First-principles data

Formula; Space group; System; Functional; Remark; Result
TiTaCr; Imma; -; r²SCAN; -; bulk modulus B0 192 GPa
Hf2FeCo6; C2/m; -; PBEsol; -; "minimum first-shell coordination distance d_min of Fe 2.318 Å; maximum distance from Fe to its first-shell neighbors 2.451 Å"
CoNiAl3; Imm2; -; r²SCAN; -; mean atomic volume 12.9 Å3/atom
Ti₃Co₅; P4/mmm; -; PET-OMat-S (machine-learned potential); without LO-TO splitting; maximum zone-center phonon frequency (no LO-TO splitting) 287 cm^-1
Cu₃ZnAl₂; Imma; -3.6% biaxial strain in the (001) plane; r²SCAN; -; "maximum distance from Zn to its first-shell neighbors 2.576 Å; out-of-plane strain normal to (001) 2.510 %"
Ge5Si4C; Imm2; +1% biaxial strain in the (001) plane; r²SCAN; -; "lattice constant a 3.804 Å; b-axis length 3.805 Å; lattice constant c 26.65 Å; mass density 4.197 g/cc; mean nearest-neighbour (NN) spacing 2.300 Å; minimum first-shell coordination distance d_min of Ge 2.361 Å"
monoclinic In₂Ge₂O₇; -; +1.5% shear strain between [001] and [010]; PBEsol; -; CBM effective mass 0.24 m_0
SiO2; I41/amd; -; optB88-vdW; -; mh* (harmonic average over directions) 2.505 m_0
TiRu₂MoN₄; P-3m1; at 6 GPa; BLYP; -; density of states within about 0.2 eV of the Fermi energy 0.808 states/eV per atom
ordered ScRh₂Ga₀.₅Al₀.₅; P4/mmm; -; PBEsol; -; ΔEf -1.04 eV per atom
CaAs; P-62m; -; r²SCAN+D3(BJ); doubtful: it includes the strain energy of another functional's geometry; ΔEf -1.30 eV per atom
NaInSnTe4; I-4; -; PBEsol; -; CBM effective mass 0.35 m_0
Au7Li; I4/mmm; -; HSE06; without LO-TO splitting; maximum zone-center phonon frequency (no LO-TO splitting) 294 cm^-1
Pd₃Pb₄; C2/m; -; SCAN; doubtful: it includes the strain energy of another functional's geometry; ΔEf -0.26 eV per atom
Ba2Zn2GeSn; P-6m2; -1.5% uniaxial strain along [0001]; SevenNet-l3i5 (machine-learned potential); -; "E(ε) − E(0) 0.569 meV atom⁻¹; stress along the uniaxial loading direction (positive for tension) -0.395 GPa"
CuAlSSe; I2₁2₁2₁; +2% biaxial strain in the (010) plane; PBEsol+U; -; calculated Eg^dir 1.907 eV